Calculated properties

- BaSr3Si2 (Pmc21), holes: r2SCAN + spin-orbit coupling (remark: The undoped crystal's own electrons and holes change the coefficient by 10 μV/K or more up to 10¹⁹ per cm³ at 600 K and up to 10²⁰ at 900 K, and the second set's often at heavier doping and lower temperature too. Those values, of which some even have their sign reversed, hang on the gap, and on giving electrons and holes the same relaxation time. r2SCAN usually makes a gap too narrow. HSE06 gives these bands a gap of 0.56 eV) Seebeck coefficient S at T = 900 K and doping concentration 1e+19 cm⁻³ 65 μV/K
- cesium palladium sulfide Cs₂Pd₃S₄ (Fmmm), valence-band holes: HSE06 + spin-orbit coupling Seebeck coefficient S at T = 900 K and doping concentration 1e+18 cm⁻³ 767 μV/K, Seebeck coefficient S at T = 900 K and doping concentration 1e+19 cm⁻³ 568 μV/K, Seebeck coefficient S at T = 900 K and doping concentration 1e+20 cm⁻³ 370 μV/K, Seebeck coefficient S at T = 900 K and doping concentration 1e+21 cm⁻³ 170 μV/K
- LaAs₂P₃ (P2₁/m), valence-band holes: HSE06 + spin-orbit coupling Seebeck coefficient S at T = 900 K and doping concentration 1e+18 cm⁻³ -2 μV/K
- CuNiSbS3 (P212121), holes: r2SCAN + spin-orbit coupling (remark: The undoped crystal's own electrons and holes change the coefficient by 10 μV/K or more up to 10¹⁹ per cm³ at 600 K and up to 10²⁰ at 900 K, and the second set's often at heavier doping and lower temperature too. Those values hang on the gap, and on giving electrons and holes the same relaxation time. r2SCAN usually makes a gap too narrow) Seebeck coefficient S at T = 900 K and doping concentration 1e+18 cm⁻³ 33 μV/K
- NaZn(SO4)F (C2/c), holes: HSE06 + spin-orbit coupling Seebeck coefficient S at T = 900 K and doping concentration 1e+18 cm⁻³ 841 μV/K, Seebeck coefficient S at T = 900 K and doping concentration 1e+19 cm⁻³ 643 μV/K, Seebeck coefficient S at T = 900 K and doping concentration 1e+20 cm⁻³ 444 μV/K, Seebeck coefficient S at T = 900 K and doping concentration 1e+21 cm⁻³ 250 μV/K
- Ge₃As₂Te₆ (R3m), valence-band holes: HSE06 + spin-orbit coupling Seebeck coefficient S at T = 900 K and doping concentration 1e+21 cm⁻³ 44 μV/K
- α-P₃N₅ (C2/c), valence-band holes: HSE06 + spin-orbit coupling Seebeck coefficient S at T = 900 K and doping concentration 1e+18 cm⁻³ 672 μV/K, Seebeck coefficient S at T = 900 K and doping concentration 1e+19 cm⁻³ 474 μV/K, Seebeck coefficient S at T = 900 K and doping concentration 1e+20 cm⁻³ 283 μV/K
- intermetallic Nb₂FePtSn₂ (I4̄2d), n-type conduction: HSE06 + spin-orbit coupling Seebeck coefficient S at T = 900 K and doping concentration 1e+18 cm⁻³ -565 μV/K, Seebeck coefficient S at T = 900 K and doping concentration 1e+19 cm⁻³ -431 μV/K, Seebeck coefficient S at T = 900 K and doping concentration 1e+20 cm⁻³ -244 μV/K, Seebeck coefficient S at T = 900 K and doping concentration 1e+21 cm⁻³ -110 μV/K
- calcium palladium oxide Ca₂Pd₃O₈ (R3̄m), valence-band holes: HSE06 + spin-orbit coupling (remark: The holes are so heavy that they may hop rather than move in bands, which the calculation assumes) Seebeck coefficient S at T = 900 K and doping concentration 1e+18 cm⁻³ 896 μV/K, Seebeck coefficient S at T = 900 K and doping concentration 1e+19 cm⁻³ 698 μV/K, Seebeck coefficient S at T = 900 K and doping concentration 1e+20 cm⁻³ 500 μV/K, Seebeck coefficient S at T = 900 K and doping concentration 1e+21 cm⁻³ 302 μV/K
- Sn₂As₂Te₅ (P3̄m1), n-type conduction: r2SCAN + spin-orbit coupling (remark: The undoped crystal's own electrons and holes change the coefficient by 10 μV/K or more up to 10¹⁹ per cm³ at 300 K, up to 10²⁰ at 600 K and up to 10²⁰ at 900 K, and the second set's often at heavier doping and lower temperature too. Those values, of which some even have their sign reversed, hang on the gap, and on giving electrons and holes the same relaxation time. r2SCAN usually makes a gap too narrow) Seebeck coefficient S at T = 900 K and doping concentration 1e+18 cm⁻³ 41 μV/K, Seebeck coefficient S at T = 900 K and doping concentration 1e+19 cm⁻³ 31 μV/K, Seebeck coefficient S at T = 900 K and doping concentration 1e+20 cm⁻³ -74 μV/K, Seebeck coefficient S at T = 900 K and doping concentration 1e+21 cm⁻³ -141 μV/K
- β-Cu₂BaS₂, valence-band holes: HSE06 + spin-orbit coupling Seebeck coefficient S at T = 900 K and doping concentration 1e+18 cm⁻³ 804 μV/K, Seebeck coefficient S at T = 900 K and doping concentration 1e+19 cm⁻³ 610 μV/K, Seebeck coefficient S at T = 900 K and doping concentration 1e+20 cm⁻³ 412 μV/K, Seebeck coefficient S at T = 900 K and doping concentration 1e+21 cm⁻³ 219 μV/K
- InSb2Se (C2/m), holes: r2SCAN + spin-orbit coupling (remark: The undoped crystal's own electrons and holes change the coefficient by 10 μV/K or more up to 10¹⁹ per cm³ at 300 K, up to 10²⁰ at 600 K and up to 10²⁰ at 900 K, and the second set's often at heavier doping and lower temperature too. Those values hang on the overlap, and on giving electrons and holes the same relaxation time. r2SCAN can close a real gap. HSE06 gives these bands a gap of 0.17 eV) Seebeck coefficient S at T = 900 K and doping concentration 1e+18 cm⁻³ 16 μV/K
- KH₄F₅ (I4₁/a), valence-band holes: HSE06 + spin-orbit coupling (remark: The holes are so heavy that they may hop rather than move in bands, which the calculation assumes) Seebeck coefficient S at T = 900 K and doping concentration 1e+18 cm⁻³ 994 μV/K, Seebeck coefficient S at T = 900 K and doping concentration 1e+19 cm⁻³ 796 μV/K, Seebeck coefficient S at T = 900 K and doping concentration 1e+20 cm⁻³ 597 μV/K, Seebeck coefficient S at T = 900 K and doping concentration 1e+21 cm⁻³ 399 μV/K
- silver copper vanadium selenide AgCu₂VSe₄ (P4̄2m), n-type conduction: HSE06 + spin-orbit coupling Seebeck coefficient S at T = 900 K and doping concentration 1e+18 cm⁻³ -835 μV/K, Seebeck coefficient S at T = 900 K and doping concentration 1e+19 cm⁻³ -642 μV/K, Seebeck coefficient S at T = 900 K and doping concentration 1e+20 cm⁻³ -445 μV/K, Seebeck coefficient S at T = 900 K and doping concentration 1e+21 cm⁻³ -252 μV/K
- BiSb₃Te₆ (Cm), n-type conduction: r2SCAN + spin-orbit coupling (remark: The undoped crystal's own electrons and holes change the coefficient by 10 μV/K or more up to 10¹⁸ per cm³ at 300 K, up to 10¹⁹ at 600 K and up to 10²⁰ at 900 K, and the second set's often at heavier doping and lower temperature too. Those values, of which some even have their sign reversed, hang on the gap, and on giving electrons and holes the same relaxation time. r2SCAN usually makes a gap too narrow. HSE06 gives these bands a gap of 0.12 eV) Seebeck coefficient S at T = 900 K and doping concentration 1e+19 cm⁻³ 8 μV/K
- molybdenum nickel phosphide MoNiP₂ (P6₃/mmc), valence-band holes: r2SCAN + spin-orbit coupling (remark: The undoped crystal's own electrons and holes change the coefficient by 10 μV/K or more up to 10²¹ per cm³ at 300 K, up to 10²¹ at 600 K and up to 10²¹ at 900 K, and the second set's often at heavier doping and lower temperature too. Those values, of which some even have their sign reversed, hang on the overlap, and on giving electrons and holes the same relaxation time. r2SCAN can close a real gap. HSE06 gives these bands no gap) Seebeck coefficient S at T = 900 K and doping concentration 1e+18 cm⁻³ -5 μV/K, Seebeck coefficient S at T = 900 K and doping concentration 1e+19 cm⁻³ -5 μV/K
- SiC (P3m1), holes: HSE06 + spin-orbit coupling Seebeck coefficient S at T = 900 K and doping concentration 1e+20 cm⁻³ 343 μV/K
- sulphotsumoite (Bi₃Te₂S), valence-band holes: r2SCAN + spin-orbit coupling (remark: The undoped crystal's own electrons and holes change the coefficient by 10 μV/K or more up to 10¹⁹ per cm³ at 300 K, up to 10²⁰ at 600 K and up to 10²⁰ at 900 K, and the second set's often at heavier doping and lower temperature too. Those values hang on the gap, and on giving electrons and holes the same relaxation time. r2SCAN usually makes a gap too narrow. HSE06 gives these bands a gap of 0.04 eV) Seebeck coefficient S at T = 900 K and doping concentration 1e+18 cm⁻³ 1 μV/K, Seebeck coefficient S at T = 900 K and doping concentration 1e+19 cm⁻³ 3 μV/K, Seebeck coefficient S at T = 900 K and doping concentration 1e+20 cm⁻³ 28 μV/K
- 8H-ZnS, valence-band holes: r2SCAN + spin-orbit coupling Seebeck coefficient S at T = 900 K and doping concentration 1e+18 cm⁻³ 729 μV/K, Seebeck coefficient S at T = 900 K and doping concentration 1e+19 cm⁻³ 531 μV/K, Seebeck coefficient S at T = 900 K and doping concentration 1e+21 cm⁻³ 155 μV/K
- LaSe2 (P4/nmm), electrons: r2SCAN + spin-orbit coupling (remark: The undoped crystal's own electrons and holes change the coefficient by 10 μV/K or more up to 10²¹ per cm³ at 300 K, up to 10²¹ at 600 K and up to 10²¹ at 900 K, and the second set's often at heavier doping and lower temperature too. Those values, of which some even have their sign reversed, hang on the overlap, and on giving electrons and holes the same relaxation time. r2SCAN can close a real gap) Seebeck coefficient S at T = 900 K and doping concentration 1e+18 cm⁻³ 2 μV/K, Seebeck coefficient S at T = 900 K and doping concentration 1e+19 cm⁻³ 2 μV/K
- tantalum ruthenium boride Ta₃Ru₅B₂ (P4/mbm), valence-band holes: HSE06 + spin-orbit coupling Seebeck coefficient S at T = 900 K and doping concentration 1e+21 cm⁻³ -8 μV/K
- CoAuS2 (P63/mmc), holes: r2SCAN + spin-orbit coupling (remark: The undoped crystal's own electrons and holes change the coefficient by 10 μV/K or more up to 10¹⁹ per cm³ at 600 K and up to 10²⁰ at 900 K, and the second set's often at heavier doping and lower temperature too. Those values, of which some even have their sign reversed, hang on the gap, and on giving electrons and holes the same relaxation time. r2SCAN usually makes a gap too narrow. HSE06 gives these bands a gap of 1.17 eV) Seebeck coefficient S at T = 900 K and doping concentration 1e+18 cm⁻³ -164 μV/K, Seebeck coefficient S at T = 900 K and doping concentration 1e+19 cm⁻³ -73 μV/K
- vacancy-ordered double perovskite PtRb₂I₆, valence-band holes: HSE06 + spin-orbit coupling Seebeck coefficient S at T = 900 K and doping concentration 1e+18 cm⁻³ 95 μV/K, Seebeck coefficient S at T = 900 K and doping concentration 1e+19 cm⁻³ 546 μV/K, Seebeck coefficient S at T = 900 K and doping concentration 1e+20 cm⁻³ 368 μV/K, Seebeck coefficient S at T = 900 K and doping concentration 1e+21 cm⁻³ 185 μV/K
- double perovskite LuBa₂SbO₆, valence-band holes: HSE06 + spin-orbit coupling Seebeck coefficient S at T = 900 K and doping concentration 1e+18 cm⁻³ 864 μV/K, Seebeck coefficient S at T = 900 K and doping concentration 1e+19 cm⁻³ 665 μV/K, Seebeck coefficient S at T = 900 K and doping concentration 1e+20 cm⁻³ 467 μV/K, Seebeck coefficient S at T = 900 K and doping concentration 1e+21 cm⁻³ 270 μV/K